DFT results

Within r2SCAN, a (11-20) slab of rhombohedral ordered Ge0.75Si0.25 (R3m, No. 160) (5.9 Å film, hydrogen-capped) is found to have a CBM depth below vacuum of 3.04 eV.
A (0001) slab of corundum-type Rh2O3 (6.9 Å film) was studied in r2SCAN, where its CBM depth below vacuum equals 4.47 eV.
A (001) slab of B1 CsCl (13.8 Å film) was studied in r²SCAN+D3(BJ), where its CBM depth below vacuum equals 0.67 eV.
Within LDA, a film with its surfaces parallel to the (10-10) planes of GaAs (about 10 Å thick, with Sb for the outermost As) is found to have a CBM depth below vacuum of 4.18 eV.
Within vdW-DF2, a (110) slab of diamond (C) (8.8 Å film, hydrogen-capped) is found to have a CBM depth below vacuum of 0.84 eV.
Within r²SCAN+rVV10, a (11-20) slab of rhombohedral MgZn2S3 (R3m, No. 160) (7.7 Å film) is found to have a CBM depth below vacuum of 3.10 eV.
Within PBE+D3(BJ), a (010) slab of monoclinic CdBiO2Br (P2_1/m, No. 11) (6.3 Å film) is found to have a CBM depth below vacuum of 2.96 eV.
An isolated sheet of rhombohedral BiSbSTe2 (R3m, No. 160) (2 layers) was studied in LDA (remark: doubtful), where its CBM depth below vacuum equals 4.37 eV.
Within LDA, an isolated sheet of rhombohedral PbCdTe2 (R3m, No. 160) (3 layers) (remark: doubtful) is found to have a CBM depth below vacuum of 4.41 eV.
A (111) slab of antifluorite Li2O (10.7 Å film) was studied in PBEsol, where its CBM depth below vacuum equals 0.99 eV.
The (110) surface of InN (F-43m) (5.4 Å film) was studied in AM05, where its CBM depth below vacuum equals 4.36 eV. As measured, InN (P63mc) has an electron affinity of 5.8 eV.
Within PBE, an isolated sheet of SnBiSbTe4 is found to have a CBM depth below vacuum of 4.36 eV.